{"compound": "hexagonal La3AgSnS7", "space_group": "P6_3", "method": "r2SCAN", "distance to the next valence band [eV]": 0.00}
{"compound": "KAuCl4", "space_group": "P21/c", "method": "r²SCAN+rVV10", "electron effective mass [electron masses]": 1.10}
{"compound": "Sc3Ag2Ga3", "space_group": "Cmcm", "method": "r2SCAN", "reflectance (450 nm) [%]": 44, "reflectance (550 nm) [%]": 48, "reflectance (633 nm) [%]": 51, "reflectance (650 nm) [%]": 53}
{"compound": "trigonal TlAgNpBr6", "space_group": "P-31c", "method": "r²SCAN+rVV10 shifted to the HSE06 gap", "refractive index at 589 nm (across c)": 2.30, "refractive index at 589 nm (along c)": 2.27}
{"compound": "orthorhombic SrPd2Ga3", "space_group": "Cmcm", "method": "r2SCAN", "colour CIELAB (L*)": 80, "colour CIELAB (a*)": -2, "colour CIELAB (b*)": 4, "colour CIELAB (C*)": 5}
{"compound": "Sr3Ga2O5Cl2", "space_group": "P212121", "method": "r2SCAN", "formation energy [eV per atom]": -2.69}
{"compound": "monoclinic Sr4LaFe4CrO15", "space_group": "Cm", "method": "r²SCAN+U", "elastic constant (C46) [GPa]": -4.3}
{"compound": "monoclinic Ba4LaPt3O12", "space_group": "C2/m", "method": "r2SCAN", "volume [Å³ per atom]": 15.7}
{"compound": "rhombohedral Ba6PdPt2Ag", "space_group": "R3", "method": "r2SCAN", "volume [Å³ per atom]": 41.1}
{"compound": "Ca3Cu9Ga2", "space_group": "Immm", "method": "r2SCAN", "states at the Fermi level per eV per atom of its element (Ca 3d)": 0.35, "states at the Fermi level per eV per atom of its element (Cu 3d)": 0.10, "states at the Fermi level per eV per atom of its element (Ga 4s)": 0.050, "states at the Fermi level per eV per atom of its element (Ga 4p)": 0.80}
{"compound": "Ca2ZrRh4As3", "space_group": "P-4m2", "method": "r2SCAN", "field gradient Vzz (Ca) [×10²¹ V/m²]": -0.62, "field gradient's asymmetry (Ca)": 0.36, "quadrupole coupling size (Ca) [MHz]": 0.614, "highest NQR line (Ca) [MHz]": 0.130, "field gradient Vzz (Zr) [×10²¹ V/m²]": 3.63, "field gradient's asymmetry (Zr)": 0.00}
{"compound": "rhombohedral Ca4AgCd3", "space_group": "R-3m", "method": "r2SCAN", "plasma frequency [eV]": 5.07, "rms Fermi velocity [×10⁵ m/s]": 6.88, "resistivity times mean free path [×10⁻¹⁶ Ω m²]": 14.5, "lowest plasma frequency [eV]": 5.01, "highest plasma frequency [eV]": 5.19, "resistivity times mean free path along best axis [×10⁻¹⁶ Ω m²]": 14.5}
{"compound": "trigonal ordered Na0.5Li0.5NbTe2", "space_group": "P-3m1", "method": "r²SCAN shifted to the HSE06 gap", "refractive index at 589 nm (across c)": 4.38, "refractive index at 589 nm (along c)": 3.25}
{"compound": "tetragonal TiNiGe2", "space_group": "P4/nmm", "method": "r2SCAN", "magnetic moment [μB per atom]": 0.14}
{"compound": "orthorhombic Ru2Rh", "space_group": "Cmcm", "method": "r2SCAN", "volume [Å³ per atom]": 13.6}
{"compound": "monoclinic Rb2Ti3O7", "space_group": "P2_1/m", "method": "r2SCAN", "volume [Å³ per atom]": 14.0}